Relaxed structures from a DFT study of an adlayer of OH on Al-terminated D023-ZrAl3(110)

They can include metastable forms and reference structures, such as a clean host or a free molecule. Learned potentials proposed many of the starting structures, and made any amorphous part.

A slab (Al66H27O27Zr18), relaxed in rev-vdW-DF2 with the first 48 atoms held:
138
Lattice="12.1265 0 0 -0.2084 12.1247 0 0 0 25" pbc="T T F"
Al 6.063 0 6
Al 0.993 1.01 6
Al 8.05 2.021 6
Al 2.979 3.031 6
Al 10.036 4.042 6
Al 4.966 5.052 6
Al -0.104 6.062 6
Al 6.952 7.073 6
Al 1.882 8.083 6
Al 8.938 9.094 6
Al 3.869 10.104 6
Al 10.925 11.114 6
Al 3.529 0.505 7.417
Zr 10.662 1.439 7.417
Zr 5.437 2.602 7.417
Al 0.444 3.537 7.417
Al 7.502 4.546 7.417
Zr 2.508 5.481 7.417
Zr 9.41 6.644 7.417
Al 4.416 7.579 7.417
Al 11.474 8.588 7.417
Zr 6.481 9.523 7.417
Zr 1.256 10.685 7.417
Al 8.389 11.62 7.417
Al 6.063 0 8.834
Al 0.993 1.01 8.834
Al 8.05 2.021 8.834
Al 2.979 3.031 8.834
Al 10.036 4.042 8.834
Al 4.966 5.052 8.834
Al -0.104 6.062 8.834
Al 6.952 7.073 8.834
Al 1.882 8.083 8.834
Al 8.938 9.094 8.834
Al 3.869 10.104 8.834
Al 10.925 11.114 8.834
Zr 3.451 0.581 10.25
Al 10.584 1.516 10.25
Al 5.515 2.525 10.25
Zr 0.522 3.46 10.25
Zr 7.423 4.623 10.25
Al 2.43 5.558 10.25
Al 9.488 6.567 10.25
Zr 4.495 7.502 10.25
Zr 11.396 8.665 10.25
Al 6.403 9.599 10.25
Al 1.334 10.608 10.25
Zr 8.467 11.543 10.25
Al 10.083 4.025 11.617
Al -0.099 6.013 11.634
Al 3.857 10.073 11.648
Al 6.096 0.021 11.694
Al 0.986 1.019 11.691
Al 8.019 1.966 11.689
Al 2.969 3.046 11.709
Al 4.957 5.074 11.718
Al 6.946 7.082 11.74
Al 1.953 8.108 11.695
Al 8.951 9.09 11.742
Al 10.911 11.135 11.672
Zr 9.42 6.576 12.911
Zr 1.213 10.7 12.947
Zr 10.623 1.493 13.047
Zr 5.395 2.644 13.01
Al 11.566 8.447 13.028
Al 3.599 0.452 13.062
Al 7.632 4.438 13.082
Zr 2.465 5.529 13.077
Zr 6.492 9.568 13.061
Al 4.588 7.47 13.225
Al 8.582 11.475 13.231
Al 0.643 3.342 13.311
O 8.808 5.108 14.418
O 10.951 7.195 14.434
O 7.031 3.203 14.544
O 0.598 9.077 14.506
O 2.82 11.353 14.455
O 4.909 1.026 14.591
Al 8.354 1.853 14.749
Al 10.1 3.83 14.714
Al 0.172 5.917 14.746
Al 1.993 7.808 14.716
Al 4.114 9.983 14.66
Al 6.03 11.798 14.745
O 0.036 11.68 14.752
O 4.379 3.749 14.897
H 10.391 7.663 15.192
H 6.842 3.803 15.31
H 0.102 9.344 15.338
H 2.419 11.851 15.299
Al 0.458 1.435 15.437
Al 4.343 5.701 15.408
H 4.524 1.292 15.468
Al 8.002 9.373 15.477
H 0.606 11.295 15.456
Al 10.396 11.53 15.522
H 4.824 3.253 15.626
Al 2.573 3.598 15.649
O 3.024 8.946 15.726
O 7.298 0.767 15.816
O 11.225 4.836 15.788
H 8.401 5.772 15.901
O 9.166 2.908 16.114
O 0.977 6.974 16.124
O 9.496 8.393 16.06
O 4.968 10.948 16.1
O 6.017 5.242 16.247
H 3.677 8.38 16.245
H 7.901 0.138 16.301
O 1.845 0.53 16.265
H 11.831 4.205 16.266
O 0.933 3.042 16.542
H 10.197 8.941 16.524
O 8.754 10.947 16.469
H 9.807 2.328 16.584
H 1.583 6.389 16.629
H 8.906 7.141 16.604
O 11.22 10.167 16.584
H 5.492 10.297 16.613
O 11.147 0.874 16.653
H 2.562 1.096 16.651
O 8.254 6.352 16.724
O 3.586 2.376 16.759
O 3.056 5.073 16.769
O 4.675 7.248 16.755
H 5.915 4.638 17.01
O 6.971 8.742 17.031
Al 6.51 6.906 17.11
H 11.94 10.374 17.204
H 9.057 10.694 17.364
H 11.47 0.611 17.543
H 1.057 2.803 17.483
H 4.247 7.038 17.609
H 3.612 2.418 17.729
H 3.394 4.824 17.658
H 7.292 8.996 17.92
O 6.261 6.545 18.809
H 6.98 6.18 19.34

A slab (Al66H27O27Zr18), relaxed in rev-vdW-DF2 with the first 48 atoms held:
138
Lattice="12.1265 0 0 -0.2084 12.1247 0 0 0 25" pbc="T T F"
Al 6.063 0 6
Al 0.993 1.01 6
Al 8.05 2.021 6
Al 2.979 3.031 6
Al 10.036 4.042 6
Al 4.966 5.052 6
Al -0.104 6.062 6
Al 6.952 7.073 6
Al 1.882 8.083 6
Al 8.938 9.094 6
Al 3.869 10.104 6
Al 10.925 11.114 6
Al 3.529 0.505 7.417
Zr 10.662 1.439 7.417
Zr 5.437 2.602 7.417
Al 0.444 3.537 7.417
Al 7.502 4.546 7.417
Zr 2.508 5.481 7.417
Zr 9.41 6.644 7.417
Al 4.416 7.579 7.417
Al 11.474 8.588 7.417
Zr 6.481 9.523 7.417
Zr 1.256 10.685 7.417
Al 8.389 11.62 7.417
Al 6.063 0 8.834
Al 0.993 1.01 8.834
Al 8.05 2.021 8.834
Al 2.979 3.031 8.834
Al 10.036 4.042 8.834
Al 4.966 5.052 8.834
Al -0.104 6.062 8.834
Al 6.952 7.073 8.834
Al 1.882 8.083 8.834
Al 8.938 9.094 8.834
Al 3.869 10.104 8.834
Al 10.925 11.114 8.834
Zr 3.451 0.581 10.25
Al 10.584 1.516 10.25
Al 5.515 2.525 10.25
Zr 0.522 3.46 10.25
Zr 7.423 4.623 10.25
Al 2.43 5.558 10.25
Al 9.488 6.567 10.25
Zr 4.495 7.502 10.25
Zr 11.396 8.665 10.25
Al 6.403 9.599 10.25
Al 1.334 10.608 10.25
Zr 8.467 11.543 10.25
Al 0.943 1 11.609
Al 10.081 4.014 11.611
Al 4.911 5.062 11.648
Al 1.916 8.094 11.629
Al 6.106 -0.001 11.678
Al 8.073 1.999 11.749
Al 2.988 3.024 11.71
Al 11.98 5.973 11.734
Al 6.941 7.059 11.705
Al 8.953 9.118 11.727
Al 10.929 11.111 11.704
Al 3.892 10.123 11.754
Al 11.515 8.485 12.925
Zr 5.482 2.641 12.989
Zr 9.406 6.647 13.004
Zr 1.282 10.69 12.962
Al 3.426 0.599 13.069
Zr 10.707 1.389 13.11
Al 7.464 4.601 13.083
Zr 2.487 5.426 13.108
Al 0.558 3.386 13.198
Al 4.385 7.577 13.163
Zr 6.566 9.403 13.205
Al 8.51 11.505 13.237
O 2.029 0.337 14.37
Al 10.25 4.026 14.364
O 8.733 5.019 14.382
Al 1.892 8.009 14.367
Al 6.014 12.034 14.371
O 6.141 4.537 14.45
O 0.262 9.057 14.495
O 4.622 0.949 14.576
O 1.205 6.46 14.819
Al 7.71 2.092 14.855
Al 4.63 5.423 14.937
O 9.862 7.619 14.943
Al 3.564 10.026 14.851
Al 8.793 9.124 15.014
O 9.487 2.47 15.103
O 5.335 10.481 15.086
H 11.782 9.301 15.243
H 2.324 12.044 15.171
Al 0.701 1.42 15.306
H 6.541 4.088 15.309
H 4.134 1.063 15.426
Al 10.559 11.857 15.399
Al 2.579 3.841 15.458
H 8.201 5.702 15.643
H 10.5 7.463 15.687
O 10.264 10.092 15.81
O 7.164 0.543 15.879
H 9.809 1.903 15.886
O 11.074 4.593 15.902
Al 6.642 7.78 15.991
O 2.724 8.605 15.963
H 5.61 10.031 16.014
O 2.334 2.117 16.091
Al 0.286 5.773 16.091
O 5.297 6.55 16.212
O 3.085 11.238 16.194
O 7.047 3.127 16.281
H 11.415 3.669 16.332
O 4.205 4.112 16.281
O 0.151 11.937 16.343
O 7.852 6.223 16.472
H 6.638 0.886 16.631
H 2.095 9.03 16.581
H 4.919 3.574 16.681
H 2.257 11.109 16.691
O 9.949 0.569 16.823
O 12.021 2.455 16.816
H 7.665 3.647 16.826
H 8.647 6.669 16.823
O 8.265 8.717 16.798
H 10.231 9.873 16.763
H 8.996 0.372 16.903
O 1.49 4.646 16.889
H 4.718 6.559 17.027
O 11.751 7.152 16.977
H 2.297 2.075 17.064
O 5.809 9.063 17.061
H 11.295 1.969 17.257
H 0.997 3.884 17.293
H 2.956 7.315 17.302
H 7.8 9.388 17.332
H -0.042 12.098 17.286
H 4.928 8.872 17.425
H 11.301 7.009 17.824
H 2.838 5.895 17.908
O 3.322 6.74 18.014

A slab (Al66H27O27Zr18), relaxed in rev-vdW-DF2 with the first 48 atoms held:
138
Lattice="12.1265 0 0 -0.2084 12.1247 0 0 0 25" pbc="T T F"
Al 6.063 0 6
Al 0.993 1.01 6
Al 8.05 2.021 6
Al 2.979 3.031 6
Al 10.036 4.042 6
Al 4.966 5.052 6
Al -0.104 6.062 6
Al 6.952 7.073 6
Al 1.882 8.083 6
Al 8.938 9.094 6
Al 3.869 10.104 6
Al 10.925 11.114 6
Al 3.529 0.505 7.417
Zr 10.662 1.439 7.417
Zr 5.437 2.602 7.417
Al 0.444 3.537 7.417
Al 7.502 4.546 7.417
Zr 2.508 5.481 7.417
Zr 9.41 6.644 7.417
Al 4.416 7.579 7.417
Al 11.474 8.588 7.417
Zr 6.481 9.523 7.417
Zr 1.256 10.685 7.417
Al 8.389 11.62 7.417
Al 6.063 0 8.834
Al 0.993 1.01 8.834
Al 8.05 2.021 8.834
Al 2.979 3.031 8.834
Al 10.036 4.042 8.834
Al 4.966 5.052 8.834
Al -0.104 6.062 8.834
Al 6.952 7.073 8.834
Al 1.882 8.083 8.834
Al 8.938 9.094 8.834
Al 3.869 10.104 8.834
Al 10.925 11.114 8.834
Zr 3.451 0.581 10.25
Al 10.584 1.516 10.25
Al 5.515 2.525 10.25
Zr 0.522 3.46 10.25
Zr 7.423 4.623 10.25
Al 2.43 5.558 10.25
Al 9.488 6.567 10.25
Zr 4.495 7.502 10.25
Zr 11.396 8.665 10.25
Al 6.403 9.599 10.25
Al 1.334 10.608 10.25
Zr 8.467 11.543 10.25
Al 8.13 2.183 11.466
Al -0.095 6.072 11.55
Al 5.728 12.063 11.515
Al 1.92 8.084 11.591
Al 10.09 4.077 11.71
Al 6.931 7.054 11.74
Al 8.93 9.09 11.714
Al 0.989 0.956 11.799
Al 3.013 3.009 11.765
Al 5.001 5.034 11.784
Al 3.864 10.097 11.753
Al 10.857 11.057 11.943
Zr 2.519 5.5 12.991
Al 11.449 8.423 13.015
Zr 6.492 9.543 13.002
Zr 10.619 1.481 13.056
Zr 5.548 2.479 13.066
Al 0.487 3.497 13.062
Al 4.38 7.612 13.098
Al 7.841 0.402 13.225
Al 3.542 0.483 13.167
Al 7.665 4.343 13.158
Zr 9.321 6.669 13.167
Zr 1.341 10.585 13.297
Al 11.999 5.954 14.161
O 0.688 8.584 14.452
O 7.055 11.32 14.499
O 8.888 1.308 14.577
Al 10.433 10.362 14.741
Al 4.777 5.03 14.821
O 10.503 5.22 14.973
Al 4.539 9.653 15.002
O 2.78 10.073 15.025
Al 1.218 0.776 15.136
Al 2.043 7.335 15.142
H 0.094 8.714 15.235
O 0.03 11.048 15.217
H 7.719 11.068 15.187
H 9.142 0.618 15.277
Al 3.873 2.472 15.33
Al 11.056 3.396 15.287
O 8.514 7.066 15.271
Al 5.794 0.504 15.352
O 11.581 1.464 15.405
O 3.05 5.706 15.381
H 8.383 6.107 15.442
Al 6.502 7.789 15.446
O 2.049 2.424 15.489
Al 7.769 2.689 15.487
O 6.036 6.02 15.693
O 0.509 6.469 15.839
H 11.016 0.825 15.901
H 10.335 5.643 15.881
H 2.368 9.77 15.87
O 9.453 11.408 15.904
H 1.47 3.066 16.001
H 2.773 5.118 16.115
O 10.517 8.954 16.097
H 0.448 10.931 16.108
O 5.177 11.007 16.117
H 6.561 5.341 16.236
O 9.482 3.134 16.258
O 4.907 8.412 16.316
O 4.38 3.921 16.365
H 0.53 5.628 16.366
O 7.139 1.189 16.5
O 4.379 1.194 16.553
O 0.134 3.888 16.613
H 3.577 0.626 16.716
O 2.364 8.159 16.737
O 1.809 0.083 16.764
H 5.251 3.742 16.807
O 7.029 3.89 16.773
H 9.359 3.955 16.78
H 4.13 8.005 16.77
H 9.311 11.106 16.82
Al 9.239 7.841 16.943
H 10.86 9.321 16.947
H 4.614 11.084 16.907
O 7.481 8.355 16.957
H 6.71 1.472 17.326
O 9.723 6.132 17.329
H 1.762 7.822 17.419
H 1.608 0.644 17.531
H -0.033 3.5 17.489
H 7.054 8.92 17.618
H 7.446 3.936 17.652
H 10.357 6.095 18.064
O 9.761 8.708 18.437
H 9.475 8.458 19.325

A slab (Al66H27O27Zr18), relaxed in rev-vdW-DF2 with the first 48 atoms held:
138
Lattice="12.1265 0 0 -0.2084 12.1247 0 0 0 25" pbc="T T F"
Al 6.063 0 6
Al 0.993 1.01 6
Al 8.05 2.021 6
Al 2.979 3.031 6
Al 10.036 4.042 6
Al 4.966 5.052 6
Al -0.104 6.062 6
Al 6.952 7.073 6
Al 1.882 8.083 6
Al 8.938 9.094 6
Al 3.869 10.104 6
Al 10.925 11.114 6
Al 3.529 0.505 7.417
Zr 10.662 1.439 7.417
Zr 5.437 2.602 7.417
Al 0.444 3.537 7.417
Al 7.502 4.546 7.417
Zr 2.508 5.481 7.417
Zr 9.41 6.644 7.417
Al 4.416 7.579 7.417
Al 11.474 8.588 7.417
Zr 6.481 9.523 7.417
Zr 1.256 10.685 7.417
Al 8.389 11.62 7.417
Al 6.063 0 8.834
Al 0.993 1.01 8.834
Al 8.05 2.021 8.834
Al 2.979 3.031 8.834
Al 10.036 4.042 8.834
Al 4.966 5.052 8.834
Al -0.104 6.062 8.834
Al 6.952 7.073 8.834
Al 1.882 8.083 8.834
Al 8.938 9.094 8.834
Al 3.869 10.104 8.834
Al 10.925 11.114 8.834
Zr 3.451 0.581 10.25
Al 10.584 1.516 10.25
Al 5.515 2.525 10.25
Zr 0.522 3.46 10.25
Zr 7.423 4.623 10.25
Al 2.43 5.558 10.25
Al 9.488 6.567 10.25
Zr 4.495 7.502 10.25
Zr 11.396 8.665 10.25
Al 6.403 9.599 10.25
Al 1.334 10.608 10.25
Zr 8.467 11.543 10.25
Al 6.121 0.039 11.64
Al 4.912 5.037 11.635
Al 1.908 8.092 11.64
Al 8.918 9.073 11.636
Al 0.989 1.005 11.663
Al 8.082 2.077 11.657
Al 10.092 4.067 11.655
Al 11.987 6.064 11.691
Al 6.923 7.044 11.743
Al 3.852 10.073 11.679
Al 10.936 11.097 11.725
Al 2.983 2.998 11.765
Zr 1.303 10.662 12.939
Zr 5.504 2.579 12.98
Zr 9.394 6.663 12.956
Al 3.638 0.434 13.104
Zr 10.736 1.421 13.055
Al 7.474 4.547 13.075
Zr 2.518 5.452 13.114
Al 11.386 8.636 13.125
Zr 6.538 9.494 13.11
Al 0.486 3.513 13.19
Al 4.419 7.578 13.22
Al 8.568 11.463 13.183
Al 8.201 1.707 14.336
O 6.241 4.125 14.355
Al 1.973 8.076 14.399
O 2.341 0.062 14.486
O 8.751 5.067 14.47
O 10.179 8.13 14.625
O 0.447 9.241 14.575
O 5.33 10.696 14.628
O 4.663 1.19 14.674
O 1.147 6.545 14.708
Al 0.846 1.136 14.831
Al 10.076 3.66 14.787
Al 4.862 5.153 14.844
Al 6.242 0.145 15.012
Al 8.753 9.3 14.963
H 8.249 5.244 15.297
H 2.586 11.781 15.338
H 4.123 1.481 15.438
H 0.102 9.528 15.449
Al 2.459 3.929 15.518
H 10.672 7.795 15.47
Al 6.45 7.964 15.472
Al 4.13 9.693 15.48
Al 10.529 0.085 15.61
O 8.669 2.851 15.837
O 11.082 4.563 15.896
Al 0.16 5.813 15.943
O 1.804 2.258 16.045
O 6.013 6.246 15.96
O 2.699 8.552 16.026
O 9.7 10.492 16.071
O 0.004 12.039 16.162
O 4.151 4.163 16.323
O 3.368 11.09 16.415
H 9.086 2.204 16.491
O 8.041 8.287 16.456
H 2.956 7.789 16.602
O 11.509 7.238 16.702
O 5.307 8.852 16.667
H 1.143 2.381 16.803
H 6.958 3.073 16.802
H 4.839 3.573 16.791
H 6.222 5.902 16.848
O 6.191 0.152 16.856
O 1.5 4.929 16.871
H 9.274 10.531 16.96
H 2.694 10.748 17.027
O 9.94 0.925 17.139
H 11.507 3.456 17.078
H 5.116 11.876 17.096
H 0.227 12.1 17.11
H 6.155 1.864 17.335
H 10.803 7.033 17.336
H 4.877 8.232 17.293
H 7.882 8.828 17.259
O 6.19 2.859 17.385
H 3.809 5.784 17.411
H 1.159 4.36 17.59
H 7.095 11.397 17.64
H 9.331 0.417 17.709
O 11.92 2.807 17.736
H 11.241 2.086 17.789
O 3.734 6.658 17.87
O 7.86 10.893 18.101
H 2.963 6.547 18.453
H 7.656 10.893 19.049

A slab (Al66H27O27Zr18), relaxed in rev-vdW-DF2 with the first 48 atoms held:
138
Lattice="12.1265 0 0 -0.2084 12.1247 0 0 0 25" pbc="T T F"
Al 6.063 0 6
Al 0.993 1.01 6
Al 8.05 2.021 6
Al 2.979 3.031 6
Al 10.036 4.042 6
Al 4.966 5.052 6
Al -0.104 6.062 6
Al 6.952 7.073 6
Al 1.882 8.083 6
Al 8.938 9.094 6
Al 3.869 10.104 6
Al 10.925 11.114 6
Al 3.529 0.505 7.417
Zr 10.662 1.439 7.417
Zr 5.437 2.602 7.417
Al 0.444 3.537 7.417
Al 7.502 4.546 7.417
Zr 2.508 5.481 7.417
Zr 9.41 6.644 7.417
Al 4.416 7.579 7.417
Al 11.474 8.588 7.417
Zr 6.481 9.523 7.417
Zr 1.256 10.685 7.417
Al 8.389 11.62 7.417
Al 6.063 0 8.834
Al 0.993 1.01 8.834
Al 8.05 2.021 8.834
Al 2.979 3.031 8.834
Al 10.036 4.042 8.834
Al 4.966 5.052 8.834
Al -0.104 6.062 8.834
Al 6.952 7.073 8.834
Al 1.882 8.083 8.834
Al 8.938 9.094 8.834
Al 3.869 10.104 8.834
Al 10.925 11.114 8.834
Zr 3.451 0.581 10.25
Al 10.584 1.516 10.25
Al 5.515 2.525 10.25
Zr 0.522 3.46 10.25
Zr 7.423 4.623 10.25
Al 2.43 5.558 10.25
Al 9.488 6.567 10.25
Zr 4.495 7.502 10.25
Zr 11.396 8.665 10.25
Al 6.403 9.599 10.25
Al 1.334 10.608 10.25
Zr 8.467 11.543 10.25
Al 8.074 2.081 11.545
Al 0.961 1.009 11.612
Al 10.092 4.069 11.635
Al 4.94 5.036 11.648
Al 1.888 8.067 11.628
Al 8.9 9.068 11.617
Al 6.116 0.01 11.714
Al 2.971 3.017 11.733
Al 6.929 7.062 11.695
Al 3.875 10.087 11.746
Al 10.937 11.083 11.687
Al 12.004 6.051 11.839
Zr 1.28 10.69 12.913
Zr 5.478 2.62 13.001
Al 7.434 4.557 13.035
Zr 9.329 6.699 13.038
Al 3.437 0.571 13.088
Zr 10.738 1.346 13.089
Al 11.379 8.637 13.062
Zr 6.483 9.504 13.051
Al 8.576 11.484 13.121
Al 0.464 3.506 13.227
Zr 2.606 5.415 13.15
Al 4.583 7.473 13.311
Al 8.131 1.78 14.128
Al 2.106 8.178 14.312
O 2.106 0.092 14.444
O 8.832 4.868 14.42
O 0.501 9.18 14.443
Al 6.176 0.188 14.521
O 6.197 4.269 14.608
O 10.368 8.149 14.616
O 8.141 10.279 14.624
O 4.541 1.054 14.659
Al 10.049 3.447 14.722
O 5.338 10.566 14.943
O 1.653 6.524 15.036
O 8.127 7.283 15.058
Al 0.711 1.26 15.286
H 6.717 3.809 15.312
H 8.368 4.969 15.283
H 10.925 7.558 15.349
H 7.717 10.908 15.337
H 2.395 11.814 15.252
Al 2.67 3.687 15.4
Al 0.249 5.361 15.443
Al 4.732 5.356 15.373
H 0.28 9.473 15.352
H 3.975 1.136 15.469
Al 8.976 8.949 15.494
Al 6.333 7.871 15.602
Al 3.796 9.716 15.592
Al 10.371 11.965 15.593
O 8.477 2.783 15.767
H 2.38 6.421 15.783
H 8.403 6.667 15.777
H 5.856 10.558 15.789
O 2.367 1.977 16.037
O 10.959 4.248 16.073
O 2.281 8.792 16.185
O 6.85 11.933 16.163
O 11.518 6.766 16.3
O 0.037 11.773 16.308
O 6.155 6.182 16.395
O 10.034 10.182 16.358
O 3.263 11.239 16.422
H 7.77 0.358 16.549
H 8.81 2.154 16.457
H 4.855 3.087 16.539
H 11.421 3.432 16.517
O 4.266 3.861 16.487
O 1.45 4.494 16.625
O 4.93 8.651 16.625
O 3.561 6.358 16.717
H 2.441 8.036 16.786
O 7.628 8.771 16.777
H 10.825 9.888 16.842
O 0.048 2.182 16.947
H 10.825 6.356 16.851
H 4.396 7.871 16.945
O 9.718 0.668 17.005
H 2.224 2.01 17.003
H 2.556 11.009 17.049
H 0.988 3.786 17.134
H 11.36 1.762 17.295
H 5.835 6.233 17.314
H 0.11 11.963 17.264
H 3.239 5.738 17.397
H 7.354 9.492 17.369
H 9.592 0.118 17.799

A slab (Al66H28O28Zr18), relaxed in rev-vdW-DF2 with the first 48 atoms held:
140
Lattice="12.1265 0 0 -0.2084 12.1247 0 0 0 25" pbc="T T F"
Al 6.063 0 6
Al 0.993 1.01 6
Al 8.05 2.021 6
Al 2.979 3.031 6
Al 10.036 4.042 6
Al 4.966 5.052 6
Al -0.104 6.062 6
Al 6.952 7.073 6
Al 1.882 8.083 6
Al 8.938 9.094 6
Al 3.869 10.104 6
Al 10.925 11.114 6
Al 3.529 0.505 7.417
Zr 10.662 1.439 7.417
Zr 5.437 2.602 7.417
Al 0.444 3.537 7.417
Al 7.502 4.546 7.417
Zr 2.508 5.481 7.417
Zr 9.41 6.644 7.417
Al 4.416 7.579 7.417
Al 11.474 8.588 7.417
Zr 6.481 9.523 7.417
Zr 1.256 10.685 7.417
Al 8.389 11.62 7.417
Al 6.063 0 8.834
Al 0.993 1.01 8.834
Al 8.05 2.021 8.834
Al 2.979 3.031 8.834
Al 10.036 4.042 8.834
Al 4.966 5.052 8.834
Al -0.104 6.062 8.834
Al 6.952 7.073 8.834
Al 1.882 8.083 8.834
Al 8.938 9.094 8.834
Al 3.869 10.104 8.834
Al 10.925 11.114 8.834
Zr 3.451 0.581 10.25
Al 10.584 1.516 10.25
Al 5.515 2.525 10.25
Zr 0.522 3.46 10.25
Zr 7.423 4.623 10.25
Al 2.43 5.558 10.25
Al 9.488 6.567 10.25
Zr 4.495 7.502 10.25
Zr 11.396 8.665 10.25
Al 6.403 9.599 10.25
Al 1.334 10.608 10.25
Zr 8.467 11.543 10.25
Al 0.97 1.009 11.629
Al 10.111 4.027 11.627
Al 4.905 5.05 11.593
Al 5.842 12.104 11.603
Al 8.076 2.023 11.695
Al 2.981 3.026 11.707
Al -0.074 5.996 11.722
Al 6.931 7.102 11.741
Al 8.91 9.079 11.694
Al 10.923 11.128 11.668
Al 1.866 8.069 11.767
Al 3.845 10.067 11.859
Zr 5.45 2.64 12.955
Al 7.337 4.66 12.996
Zr 9.428 6.61 12.99
Zr 1.208 10.672 13.022
Al 3.418 0.541 13.088
Zr 2.589 5.436 13.142
Al 11.25 8.647 13.08
Zr 6.537 9.541 13.141
Al 8.469 11.659 13.088
Zr 10.764 1.385 13.168
Al 0.655 3.37 13.228
Al 4.566 7.528 13.342
Al 6.215 0.105 14.21
Al 10.303 4.004 14.31
O 6.046 4.407 14.374
O 8.59 4.838 14.416
O 2.17 0.075 14.483
O 4.598 1.022 14.578
Al 2.087 8.039 14.552
Al 7.929 2.011 14.66
Al 11.534 6.457 14.936
O 10.713 9.67 14.874
O 9.639 2.447 14.968
O 1.089 9.561 15.005
O 1.209 6.508 15.136
O 8.714 7.346 15.101
H 6.53 3.94 15.15
H 8.092 5.034 15.246
O 7.922 9.526 15.235
H 11.679 9.522 15.171
O 5.565 10.694 15.167
H 2.456 11.768 15.255
H 4.08 1.162 15.41
Al 0.727 1.378 15.39
Al 4.829 5.505 15.403
Al 2.773 3.766 15.475
H 7.79 10.454 15.505
Al 10.534 11.583 15.523
H 8.961 6.567 15.635
Al 4.269 9.506 15.696
O 11.021 4.845 15.802
Al 6.98 7.938 15.81
H 1.429 10.052 15.782
O 7.282 0.508 15.852
H 1.505 5.864 15.927
H 6.054 10.881 15.999
H 9.873 1.646 16.115
O 2.429 2.023 16.075
O 7.19 3.011 16.129
O 2.981 8.315 16.129
Al 9.546 8.783 16.082
O 6.545 6.153 16.176
O 4.445 3.865 16.343
H 11.555 4.114 16.256
H 5.181 3.223 16.392
O 10.959 7.569 16.442
O 3.373 10.929 16.425
O 0.084 11.909 16.402
H 6.796 1.054 16.512
H 3.412 7.427 16.535
H 8.925 0.596 16.816
O 9.883 0.835 16.812
O 0.05 2.562 16.75
H 7.813 3.419 16.756
O 1.897 4.725 16.791
O 5.578 8.727 16.824
H 2.32 2.108 17.043
O 4.157 6.355 17
O 9.885 10.388 16.953
H 6.389 6.047 17.136
H 1.159 4.197 17.161
H 2.81 10.684 17.178
H 11.419 2.222 17.254
H 10.967 7.122 17.307
H 5.131 7.991 17.31
O 8.255 8.091 17.327
H 3.495 5.768 17.419
H 0.003 11.992 17.371
H 9.508 10.723 17.78
H 7.938 8.635 18.064

A slab (Al66H28O28Zr18), relaxed in rev-vdW-DF2 with the first 48 atoms held:
140
Lattice="12.1265 0 0 -0.2084 12.1247 0 0 0 25" pbc="T T F"
Al 6.063 0 6
Al 0.993 1.01 6
Al 8.05 2.021 6
Al 2.979 3.031 6
Al 10.036 4.042 6
Al 4.966 5.052 6
Al -0.104 6.062 6
Al 6.952 7.073 6
Al 1.882 8.083 6
Al 8.938 9.094 6
Al 3.869 10.104 6
Al 10.925 11.114 6
Al 3.529 0.505 7.417
Zr 10.662 1.439 7.417
Zr 5.437 2.602 7.417
Al 0.444 3.537 7.417
Al 7.502 4.546 7.417
Zr 2.508 5.481 7.417
Zr 9.41 6.644 7.417
Al 4.416 7.579 7.417
Al 11.474 8.588 7.417
Zr 6.481 9.523 7.417
Zr 1.256 10.685 7.417
Al 8.389 11.62 7.417
Al 6.063 0 8.834
Al 0.993 1.01 8.834
Al 8.05 2.021 8.834
Al 2.979 3.031 8.834
Al 10.036 4.042 8.834
Al 4.966 5.052 8.834
Al -0.104 6.062 8.834
Al 6.952 7.073 8.834
Al 1.882 8.083 8.834
Al 8.938 9.094 8.834
Al 3.869 10.104 8.834
Al 10.925 11.114 8.834
Zr 3.451 0.581 10.25
Al 10.584 1.516 10.25
Al 5.515 2.525 10.25
Zr 0.522 3.46 10.25
Zr 7.423 4.623 10.25
Al 2.43 5.558 10.25
Al 9.488 6.567 10.25
Zr 4.495 7.502 10.25
Zr 11.396 8.665 10.25
Al 6.403 9.599 10.25
Al 1.334 10.608 10.25
Zr 8.467 11.543 10.25
Al 6.081 0.013 11.579
Al 0.956 1.007 11.602
Al 10.076 4.038 11.647
Al 4.928 5.044 11.61
Al 1.894 8.079 11.629
Al 8.913 9.068 11.633
Al 8.078 2.032 11.713
Al 2.981 3.033 11.697
Al 6.94 7.075 11.685
Al 10.916 11.088 11.686
Al 12.017 6.014 11.83
Al 3.869 10.102 11.802
Zr 1.244 10.708 12.915
Zr 5.457 2.645 12.966
Zr 9.354 6.667 13.022
Al 3.354 0.62 13.073
Al 7.408 4.594 13.052
Zr 2.596 5.443 13.135
Al 11.414 8.599 13.052
Zr 6.509 9.521 13.068
Al 8.49 11.586 13.092
Zr 10.779 1.308 13.19
Al 0.623 3.387 13.234
Al 4.59 7.508 13.302
Al 6.099 0.049 14.145
Al 10.357 3.917 14.343
Al 2.156 8.213 14.309
O 6.076 4.42 14.448
O 2.11 0.067 14.476
O 8.697 4.76 14.534
O 0.526 9.164 14.455
O 4.548 0.987 14.573
Al 7.847 1.883 14.649
O 10.419 8.056 14.61
O 8.229 10.156 14.674
O 9.588 2.314 15.043
O 1.684 6.558 15.032
O 8.129 7.27 14.995
O 5.451 10.576 15.058
H 6.523 3.95 15.236
H 2.437 11.789 15.249
Al 4.688 5.425 15.313
H 7.913 10.838 15.319
H 4.068 1.038 15.437
Al 0.79 1.239 15.372
Al 2.717 3.679 15.38
H 8.283 4.585 15.414
H 11.004 7.546 15.35
H 0.3 9.387 15.383
Al 0.308 5.439 15.522
H 8.365 6.497 15.553
Al 6.368 7.853 15.621
Al 9.052 8.827 15.551
Al 10.617 11.707 15.598
Al 3.891 9.719 15.658
O 7.248 0.347 15.76
H 2.419 6.456 15.784
H 9.85 1.81 15.891
H 6.007 10.653 15.863
O 10.983 4.36 16.023
O 2.442 1.973 16.056
O 7.17 2.914 16.142
O 2.352 8.818 16.176
H 11.368 3.495 16.423
O 4.309 3.904 16.424
O 6.151 6.163 16.362
O 11.64 6.853 16.42
O 10.179 10.012 16.402
O 0.207 11.732 16.437
H 6.776 0.758 16.52
H 5.029 3.244 16.489
O 3.359 11.254 16.459
O 1.493 4.484 16.621
O 3.551 6.404 16.723
O 5.005 8.648 16.699
H 2.491 8.049 16.77
O 7.726 8.635 16.846
O 10.017 0.594 16.918
O 0.063 2.232 16.894
H 7.74 3.103 16.91
H 2.389 2.022 17.029
H 10.941 6.457 16.972
H 4.459 7.874 17.011
H 2.607 11.06 17.046
H 9.103 0.345 17.141
H 1.002 3.75 17.075
H 10.817 9.721 17.077
H 11.45 1.776 17.343
H 5.848 6.178 17.288
H 3.242 5.747 17.375
H 0.13 11.919 17.393
H 7.503 9.259 17.556
